Computed values

| formula | system | theory | remark | result |
|---|---|---|---|---|
| amorphous In₂O₃ | In atom (bonded to 6 O; 2.94 Å from the defect) at interstitial H (charge -1; as H on metal; nearest metals In at 1.7 Å, In at 2.2 Å, In at 2.6 Å, In at 2.8 Å and In at 2.9 Å) | HSE06 on r2SCAN geometries | such values missed their lab check, which had only other elements; a learned potential made the glass; usually not the lowest form at this charge | indium-115 quadrupolar coupling C_Q -138 MHz |
| amorphous oxide of In and Ga in the atomic ratio 2:1 | In atom (bonded to 5 O at 2.02 to 2.30 Å), defect-free, melt-quenched sample 4 | HSE06 on r2SCAN geometries | such values missed their lab check, which had only other elements; a learned potential made the glass | indium-115 quadrupolar coupling C_Q -362 MHz |
| amorphous oxide of In and Ga in the atomic ratio 1:2 | In atom (bonded to 6 O at 2.03 to 2.52 Å), defect-free, melt-quenched sample 7 | r2SCAN meta-GGA | such values missed their lab check, which had only other elements; a learned potential made the glass | indium-115 quadrupolar coupling C_Q -300 MHz; quadrupole asymmetry parameter η 0.44 |
| amorphous mixed oxide of indium, gallium and zinc in the atomic proportions 3:2:1 | In atom (bonded to 6 O; 3.77 Å from the defect) at an O vacancy holding one H (charge -1; as H on metal; the missing O was bonded to 1 In, 1 Ga and 2 Zn; nearest metals Ga at 1.8 Å, Zn at 1.8 Å, In at 2.4 Å, Zn at 2.4 Å and Ga at 2.6 Å) | HSE06 on r2SCAN geometries | such values missed their lab check, which had only other elements; a learned potential made the glass; it may ionize in a larger cell; metals trap two of the electrons, and in HSE06 such forms are almost never as stable as charge +1 | indium-115 quadrupolar coupling C_Q 269 MHz |
| amorphous mixed oxide of indium, gallium and zinc in the atomic proportions 3:1:1 | In atom (bonded to 5 O at 2.03 to 2.35 Å), defect-free, melt-quenched sample 8 | r2SCAN meta-GGA | such values missed their lab check, which had only other elements; a learned potential made the glass | indium-115 quadrupolar coupling C_Q 291 MHz; quadrupole asymmetry parameter η 0.74 |
| amorphous oxide of In and Ga in the atomic ratio 1:5 | In atom (bonded to 6 O at 2.13 to 2.32 Å), defect-free, melt-quenched sample 8 | HSE06 on r2SCAN geometries | such values missed their lab check, which had only other elements; a learned potential made the glass | indium-115 quadrupolar coupling C_Q -146 MHz |
| amorphous mixed oxide of indium, gallium and zinc in the atomic proportions 5:1:3 | In atom (bonded to 6 O at 2.10 to 2.42 Å), defect-free, melt-quenched sample 5 | r2SCAN meta-GGA | such values missed their lab check, which had only other elements; a learned potential made the glass | indium-115 quadrupolar coupling C_Q -166 MHz; quadrupole asymmetry parameter η 0.44 |
| amorphous In-Zn oxide (In:Zn = 1:2) | In atom (with a share of the trapped electrons; neighbours O at 2.10, 2.13, 2.17 and 2.18 Å; nearest metal In at 2.91 Å; 2.94 Å from the defect) at interstitial H (charge -1; as a hydroxyl; nearest metals Zn at 2.5 Å, Zn at 2.6 Å, Zn at 2.7 Å, Zn at 2.8 Å and Zn at 2.9 Å) | r2SCAN meta-GGA | such values missed their lab check, which had only other elements; a learned potential made the glass; it may ionize in a larger cell; metals trap two of the electrons, and in HSE06 such forms are almost never as stable as charge +1; includes a lasting rearrangement of the glass; the sign means little, as η is near 1 | indium-115 quadrupolar coupling C_Q 103 MHz; quadrupole asymmetry parameter η 0.80 |
| amorphous mixed oxide of indium, gallium and zinc in the atomic proportions 1:1:2 | In atom (bonded to 4 O; to 5 O without the defect; 2.22 Å from the defect) at an O vacancy (charge 0; the missing O was bonded to 2 In and 1 Ga; nearest metals Ga at 1.5 Å, In at 1.7 Å, In at 2.2 Å, Ga at 3.3 Å and Ga at 3.5 Å) | r2SCAN meta-GGA | such values missed their lab check, which had only other elements; a learned potential made the glass | indium-115 quadrupolar coupling C_Q 247 MHz; quadrupole asymmetry parameter η 0.15 |
| amorphous mixed oxide of indium, gallium and zinc in the atomic proportions 1:4:1 | In atom (bonded to 6 O at 2.06 to 2.52 Å), defect-free, melt-quenched sample 4 | HSE06 on r2SCAN geometries | such values missed their lab check, which had only other elements; a learned potential made the glass | indium-115 quadrupolar coupling C_Q -173 MHz |
| amorphous oxide of In and Ga in the atomic ratio 3:1 | In atom (with a share of the trapped electrons; neighbours O at 2.09, 2.22, 2.27 and 2.29 Å; nearest metal In at 2.86 Å; 2.52 Å from the defect) at interstitial H (charge -1; as a hydroxyl; nearest metals In at 2.5 Å, In at 2.6 Å, In at 2.8 Å, In at 3.0 Å and In at 3.3 Å) | HSE06 on r2SCAN geometries | such values missed their lab check, which had only other elements; a learned potential made the glass; it may ionize in a larger cell; metals trap two of the electrons, and in HSE06 such forms are almost never as stable as charge +1 | indium-115 quadrupolar coupling C_Q -285 MHz; quadrupole asymmetry parameter η 0.55 |
| amorphous mixed oxide of indium, gallium and zinc in the atomic proportions 2:2:1 | In atom (bonded to 6 O; 2.71 Å from the defect) at interstitial H (charge +1; as a hydroxyl; nearest metals In at 2.7 Å, Zn at 2.9 Å, In at 3.0 Å, Zn at 3.0 Å and In at 3.0 Å) | HSE06 on r2SCAN geometries | such values missed their lab check, which had only other elements; a learned potential made the glass; includes a lasting rearrangement of the glass | indium-115 quadrupolar coupling C_Q -231 MHz |
| amorphous oxide of In and Zn in the atomic ratio 5:1 | In atom (neighbours O at 2.10, 2.11, 2.20 and 2.21 Å; H at 1.83 Å; nearest metal Zn at 3.18 Å; 1.83 Å from the defect) at two interstitial H from a split H2 (charge 0; as one H on metal and a hydroxyl; the metals nearest to either H are In at 1.8 Å, Zn at 2.3 Å, Zn at 2.4 Å, In at 2.8 Å and In at 2.8 Å) | r2SCAN meta-GGA | such values missed their lab check, which had only other elements; a learned potential made the glass | indium-115 quadrupolar coupling C_Q -268 MHz; quadrupole asymmetry parameter η 0.19 |
| amorphous oxide of In and Ga in the atomic ratio 1:1 | In atom (bonded to 4 O; to 5 O without the defect; 2.68 Å from the defect) at an O vacancy (charge +2; the missing O was bonded to 2 In and 1 Ga; nearest metals In at 2.1 Å, In at 2.7 Å, Ga at 3.0 Å, Ga at 3.0 Å and Ga at 3.2 Å) | r2SCAN meta-GGA | such values missed their lab check, which had only other elements; a learned potential made the glass; includes a lasting rearrangement of the glass | indium-115 quadrupolar coupling C_Q -248 MHz; quadrupole asymmetry parameter η 0.80 |
| amorphous mixed oxide of indium, gallium and zinc in the atomic proportions 2:1:3 | In atom (bonded to 6 O at 2.09 to 2.47 Å), defect-free, melt-quenched sample 6 | HSE06 on r2SCAN geometries | such values missed their lab check, which had only other elements; a learned potential made the glass; the sign means little, as η is near 1 | indium-115 quadrupolar coupling C_Q 130 MHz |
| amorphous mixed oxide of indium, gallium and zinc in the atomic proportions 4:2:3 | In atom (bonded to 6 O; 2.72 Å from the defect) at an O vacancy with one H 3.4 Å away (charge -1; as H on metal; the missing O was bonded to 1 In, 1 Ga and 2 Zn; the metals nearest to the vacant site are In at 1.4 Å, In at 2.1 Å, In at 2.1 Å, Zn at 3.0 Å and Ga at 3.4 Å) | r2SCAN meta-GGA | such values missed their lab check, which had only other elements; a learned potential made the glass; metals trap two of the electrons, and in HSE06 such forms are almost never as stable as charge +1; the sign means little, as η is near 1 | indium-115 quadrupolar coupling C_Q -141 MHz; quadrupole asymmetry parameter η 0.93 |
| amorphous oxide of In and Zn in the atomic ratio 1:1 | In atom (bonded to 5 O; to 6 O without the defect; 2.31 Å from the defect) at an O vacancy with one H 4.6 Å away (charge -1; as H on metal; the missing O was bonded to 3 In and 1 Zn; the metals nearest to the vacant site are In at 1.7 Å, In at 2.3 Å, In at 2.5 Å, In at 2.5 Å and Zn at 3.5 Å) | r2SCAN meta-GGA | such values missed their lab check, which had only other elements; a learned potential made the glass; it may ionize in a larger cell; metals trap two of the electrons, and in HSE06 such forms are almost never as stable as charge +1 | indium-115 quadrupolar coupling C_Q 259 MHz; quadrupole asymmetry parameter η 0.52 |
| amorphous In-Ga-Zn oxide (In:Ga:Zn = 5:1:6) | In atom (bonded to 6 O at 2.14 to 2.35 Å), defect-free, quenched sample 6 | r2SCAN meta-GGA | such values missed their lab check, which had only other elements; a learned potential made the glass | indium-115 quadrupolar coupling C_Q 81 MHz; quadrupole asymmetry parameter η 0.89 |
| amorphous oxide of In and Zn in the atomic ratio 2:1 | In atom (bonded to 6 O; 3.86 Å from the defect) at an O vacancy (charge +2; the missing O was bonded to 4 In; nearest metals In at 2.1 Å, In at 2.3 Å, In at 2.5 Å, In at 2.6 Å and In at 3.3 Å) | LAK on r2SCAN geometries | such values missed their lab check, which had only other elements; a learned potential made the glass; the sign means little, as η is near 1 | indium-115 quadrupolar coupling C_Q 192 MHz |
| amorphous mixed oxide of indium, gallium and zinc in the atomic proportions 1:2:1 | In atom (bonded to 6 O; 3.64 Å from the defect) at interstitial H (charge -1; as a hydroxyl; nearest metals Ga at 2.5 Å, Ga at 2.5 Å, Ga at 2.8 Å, In at 2.8 Å and In at 3.0 Å) | LAK on r2SCAN geometries | such values missed their lab check, which had only other elements; a learned potential made the glass; it may ionize in a larger cell; metals trap two of the electrons, and in HSE06 such forms are almost never as stable as charge +1; includes a lasting rearrangement of the glass | indium-115 quadrupolar coupling C_Q 156 MHz |
| amorphous mixed oxide of indium, gallium and zinc in the atomic proportions 3:1:2 | In atom (bonded to 6 O; 3.90 Å from the defect) at interstitial H (charge +1; as a hydroxyl; nearest metals Zn at 2.5 Å, In at 2.5 Å, In at 2.8 Å, In at 2.9 Å and Ga at 2.9 Å) | HSE06 on r2SCAN geometries | such values missed their lab check, which had only other elements; a learned potential made the glass | indium-115 quadrupolar coupling C_Q -139 MHz |
| amorphous In-Ga-Zn oxide (In:Ga:Zn = 10:1:1) | In atom (bonded to 6 O; to 5 O without the defect; 3.12 Å from the defect) at interstitial H (charge +1; as a hydroxyl; nearest metals In at 2.8 Å, In at 2.9 Å, In at 2.9 Å, In at 3.0 Å and In at 3.0 Å) | HSE06 on r2SCAN geometries | such values missed their lab check, which had only other elements; a learned potential made the glass; includes a lasting rearrangement of the glass | indium-115 quadrupolar coupling C_Q -230 MHz |
| amorphous In-Zn oxide (In:Zn = 1:3) | In atom (bonded to 5 O; 3.67 Å from the defect) at an O vacancy holding two H (charge 0; as two H on metals; the missing O was bonded to 3 In and 1 Zn; nearest metals In at 1.7 Å, Zn at 2.3 Å, In at 2.4 Å, In at 2.7 Å and In at 3.6 Å) | r2SCAN meta-GGA | such values missed their lab check, which had only other elements; a learned potential made the glass | indium-115 quadrupolar coupling C_Q 259 MHz; quadrupole asymmetry parameter η 0.71 |
| amorphous mixed oxide of indium, gallium and zinc in the atomic proportions 4:1:1 | In atom (bonded to 6 O; to 5 O without the defect; 3.92 Å from the defect) at an O vacancy holding one H (charge -1; as H on metal; the missing O was bonded to 4 In; nearest metals In at 1.9 Å, In at 1.9 Å, In at 2.2 Å, In at 2.7 Å and In at 3.9 Å) | r2SCAN meta-GGA | such values missed their lab check, which had only other elements; a learned potential made the glass; it may ionize in a larger cell; metals trap two of the electrons, and in HSE06 such forms are almost never as stable as charge +1 | indium-115 quadrupolar coupling C_Q -198 MHz; quadrupole asymmetry parameter η 0.47 |
| amorphous InGaZnO4 | In atom (bonded to 5 O; to 6 O without the defect; 2.81 Å from the defect) at an O vacancy with one H 2.6 Å away (charge -1; as H on metal; the missing O was bonded to 1 In, 1 Ga and 1 Zn; the metals nearest to the vacant site are In at 1.5 Å, Ga at 1.6 Å, Ga at 2.6 Å, Ga at 3.5 Å and Ga at 3.6 Å) | LAK on r2SCAN geometries | such values missed their lab check, which had only other elements; a learned potential made the glass; the structure isn't a minimum in HSE06; metals trap two of the electrons, and in HSE06 such forms are almost never as stable as charge +1 | indium-115 quadrupolar coupling C_Q 309 MHz |
| amorphous In-Ga-Zn oxide (In:Ga:Zn = 2:3:1) | In atom (bonded to 5 O at 2.05 to 2.23 Å), defect-free, quenched sample 3 | HSE06 on r2SCAN geometries | such values missed their lab check, which had only other elements; a learned potential made the glass | indium-115 quadrupolar coupling C_Q 185 MHz |
| amorphous In-Zn oxide (In:Zn = 1:5) | In atom (with a share of the trapped electrons; neighbours O at 2.13, 2.14 and 2.15 Å; nearest metal Zn at 2.50 Å; 3.14 Å from the defect) at interstitial H (charge -1; as a hydroxyl; nearest metals Zn at 2.5 Å, Zn at 2.6 Å, Zn at 2.6 Å, Zn at 2.7 Å and In at 2.7 Å) | r2SCAN meta-GGA | such values missed their lab check, which had only other elements; a learned potential made the glass; it may ionize in a larger cell; metals trap two of the electrons, and in HSE06 such forms are almost never as stable as charge +1; includes a lasting rearrangement of the glass | indium-115 quadrupolar coupling C_Q 338 MHz; quadrupole asymmetry parameter η 0.56 |